Simulation summary

Within revPBE+D3(BJ), InGa2Al2As5 (space group No. 119) is found to have a direction-averaged hole mass m_h (harmonic mean) of 0.133 m_0. Within GGA-PBEsol, LaSiGeNbO8 (space group No. 119) is found to have a direction-averaged hole mass m_h (harmonic mean) of 1.218 m_0. Within LDA, CdZn2SSe2 (space group Cm) is found to have a direction-averaged hole mass m_h (harmonic mean) of 0.197 m_0, a polycrystalline shear modulus in the Voigt-Reuss-Hill approximation of 26.68 GPa, a Young's modulus (Voigt–Reuss–Hill average) of 70.97 GPa, a Poisson's ratio ν_H in the Hill approximation of 0.330 and a polycrystalline P-wave velocity of 4.437 km s⁻¹. CsTlTiF6 (space group No. 156) was studied in GGA-PBEsol (remark: doubtful), where its direction-averaged hole mass m_h (harmonic mean) equals 2.572 m_0. Within GGA-PBEsol, Na2AgCu3Cl6 (space group P31m) (remark: doubtful) is found to have a direction-averaged hole mass m_h (harmonic mean) of 1.031 m_0. A two-dimensional (2D) nanosheet of InTe (space group No. 187) (1 ML) was studied in LDA (VWN), where its direction-averaged hole mass m_h (harmonic mean) equals 3.565 m_0. Within GGA-PBEsol, Sn3PbF8 (space group No. 221) is found to have a direction-averaged hole mass m_h (harmonic mean) of 2.842 m_0, a polycrystalline shear modulus in the Voigt-Reuss-Hill approximation of 22.73 GPa, a Young's modulus (Voigt–Reuss–Hill average) of 62.23 GPa, a highest zone-center phonon frequency of the computed cell of 325.6 cm^-1, a Poisson's ratio ν_H in the Hill approximation of 0.369 and a polycrystalline P-wave velocity of 4.261 km s⁻¹. Within rev-vdW-DF2, a two-dimensional (2D) nanosheet of BN (space group No. 187) (2-layer stack) is found to have a direction-averaged hole mass m_h (harmonic mean) of 1.325 m_0. Within r²SCAN+D3(BJ), a two-dimensional (2D) nanosheet of beta-GaS (space group No. 194) (3-layer stack) is found to have a direction-averaged hole mass m_h (harmonic mean) of 5.060 m_0. A two-dimensional (2D) nanosheet of WS2 (space group No. 194) (2-layer stack) was studied in GGA-PBEsol, where its direction-averaged hole mass m_h (harmonic mean) equals 0.884 m_0. InGa3Se2S2 (space group P3m1) was studied in PBE+D3(BJ), where its direction-averaged hole mass m_h (harmonic mean) equals 0.290 m_0 and its excess enthalpy over a mechanical mixture of P-6m2 In2SeS and P-6m2 Ga2SeS equals 21.08 meV atom⁻¹. Within GGA-PBEsol, Sc5InN6 (space group No. 12) is found to have a direction-averaged hole mass m_h (harmonic mean) of 0.475 m_0, a polycrystalline shear modulus in the Voigt-Reuss-Hill approximation of 144.6 GPa and a Young's modulus (Voigt–Reuss–Hill average) of 351.8 GPa. PbGeTi2O6 (space group No. 107) was studied in r²SCAN, where its direction-averaged hole mass m_h (harmonic mean) equals 0.744 m_0. Within r²SCAN, a two-dimensional (2D) nanosheet of Sb2AsPO8 (remark: doubtful) is found to have a direction-averaged hole mass m_h (harmonic mean) of 0.876 m_0. Within GGA-PBE, LiMnAsO4 (space group I-4) (remark: doubtful) is found to have a direction-averaged hole mass m_h (harmonic mean) of 8.751 m_0. Within LDA, Sc6AlInN8 (space group P2) is found to have a direction-averaged hole mass m_h (harmonic mean) of 0.453 m_0.